Computed values

clean (110) face of GaAs, reaction Si2H6(g) → SiH3* + SiH3* (dissociative adsorption; SiH3 goes to the Ga atom and SiH3 to the As atom) at two bonded surface atoms (bare Ga and bare As), 1.35 nm² supercell by r²SCAN+rVV10 => Si-Ga distance at the transition state (a bond that the reaction forms) 2.75 Å, Si-As distance at the transition state (a bond that the reaction forms) 2.48 Å, Si-Si distance at the transition state (a bond that the reaction breaks) 2.62 Å, lower bound on the transition state's imaginary frequency 175 cm-1